Computed values

LAK on r²SCAN+rVV10 geometries gives 2H-MoSe₂:Tc (P63/mmc, [Tc] = 6.7×10²⁰ cm⁻³, 4.17% of Mo sites) (bulk layered crystal, periodic array of neutral dopants, at the undoped r2SCAN+rVV10 lattice, site symmetry mm2, no spin-orbit coupling) (remark: not checked against measurements; another form is close in energy, and other methods may prefer it) a Tc contribution to the conduction band minimum of 7.4 % and a conduction band edge spin splitting (minority minus majority) of -0.052 eV.